First-principles data

| compound | case | method | remark | I Bader charge (ground state) [e] | net Bader charge of the core-ionized iodine atom, core-hole charge included [e] | number of electrons gained by the adsorbate on core-hole formation from Bader analysis, which overestimates the charge transfer |
|---|---|---|---|---|---|---|
| clean AlN(10-10) | I atom (bonded to Al of the surface) of reacted SiH2I2 (split into H2ISi (on Al and N) and I (on Al)), adsorbed at an areal density of 1.08/nm² | r2SCAN on r2SCAN+rVV10 geometries | other products may be lower | -0.68 | 0.03 | 0.20 |